Computed values

We ran r2SCAN+rVV10 on the band of the rock of CH3 bonded to C (the lower in wavenumber of 2 such; 2 modes per cell) at the reacting site after the step O-H* + Hf(MeCp)2Me(OMe) → O-Hf(MeCp)2Me* + MeOH on α-cristobalite SiO2(101) with a single-silanol density of 4.9 nm⁻² (1.6 nm² cell) (remark: such values missed their lab check in r2SCAN+rVV10; the product may have lower forms) and found that its harmonic wavenumber (intensity-weighted mean) is 989 cm-1 and its harmonic wavenumber with D in place of H is 779 cm-1.
We ran DFT-PBEsol on the band of the skeletal bend at SiH2 bonded to N and O (mixed with the skeletal bend at N bonded to two C and Si; N-Si stretch of SiH2 bonded to N and O; one mode per cell) at the reacting site before the step O-H* + O-SiH2(NEt2)* → (O)2SiH2* + HNEt2 (earlier: SiH2(NEt2)2 binds at O-H and loses NEt2 as HNEt2) on amorphous InGaZnO4 surface model (OH coverage = 6.9 nm⁻²) (1.2 nm² cell) (remark: such values missed their lab check in r2SCAN+rVV10; one small patch, and a learned potential made the glass) and found that its harmonic wavenumber is 397 cm-1.
We ran PBEsol at r2SCAN's lattice on a H_i center in θ-Al2O3 (charge -1, Cs symmetry, local vibrational mode: the highest of 3, an asymmetric Al-H-Al stretch) and found that its harmonic wavenumber is 1978 cm-1.
We ran rev-vdW-DF2 on the band of the symmetric C-H stretch of CH2 bonded to C and Ir (one mode per cell) at the reacting site after the step Ru(EtCp)2 → C14H17Ru* + H* (Ru(EtCp)2 dissociates at a C-H bond of an ethyl's CH3) on uncovered (111) face of iridium (1.0 nm² cell) (remark: such values missed their lab check in r2SCAN+rVV10; the product may have lower forms) and found that its harmonic wavenumber is 2900 cm-1.
When the band of the O-H stretch of weakly hydrogen-bonded OH bonded to two Hf (one mode per cell) at the reacting site before the step O-H* + O-MoO2Cl* → (O)2MoO2* + HCl (earlier: MoO2Cl2 binds at O-H and loses Cl as HCl) on hydroxylated monoclinic HfO2(001) (bridging OH density 7.6 nm⁻²) (1.1 nm² cell) is calculated with rev-vdW-DF2 (remark: such values missed their lab check in r2SCAN+rVV10), the harmonic wavenumber is 3602 cm-1.
We ran DFT-PBEsol on the band of the Mo-O stretch of O bonded to Mo (one mode per cell) at the reacting site after the step Si-H* + MoOCl4 → Si-MoOCl3* + HCl on H–Si(100)(2×1) with one Si–H bond per dimer atom (1.2 nm² cell) (remark: the product may have lower forms) and found that its harmonic wavenumber is 1001 cm-1.
When the band of the N-C stretch of CH3 bonded to N (one mode per cell) at the reacting site after the step NMe2* → NMe* + CH3* (earlier: NMe2 is adsorbed alone) on uncovered (0001) face of ruthenium (1.0 nm² cell) is calculated with rev-vdW-DF2 (remark: such values missed their lab check in r2SCAN+rVV10; the product may have lower forms), the harmonic wavenumber is 1049 cm-1.
We ran r2SCAN+rVV10 on the band of the symmetric Mo-F stretch of F bonded to three Mo (3 modes per cell) at the reacting site after the step WF4* → WF3* + F* (earlier: WF6 dissociates at its bond to F, then the fragment gives F to the face) on uncovered (110) face of molybdenum (1.1 nm² cell) (remark: such values missed their lab check in r2SCAN+rVV10; the product may have lower forms) and found that its harmonic wavenumber (intensity-weighted mean) is 428 cm-1.
When the Be_Ga-Mn_Ga associate in GaN (charge +1, Cs symmetry, further mode above the host's phonon bands: the only one, largest on an N with 1 Mn, 2 Ga and 1 Be as neighbours) is calculated with DFT-r2SCAN, the harmonic wavenumber is 770 cm-1.